DFT results

Within r²SCAN+rVV10, rock-salt CaO with 8 Sr for Ca in 16 formula units (one quasi-random cell, stress-free, space group P1, pseudocubic axes a ≤ b ≤ c) (remark: not checked against measurements; includes local shifts around the defects) is found to have a mean Ca polar displacement along the a axis of 0.001 angstrom, a mean Ca polar displacement along the b axis of 0.000 angstrom, an average polar displacement of Ca along c of 0.000 angstrom and an ionic polarisation using formal charges of 0.1 μC/cm2.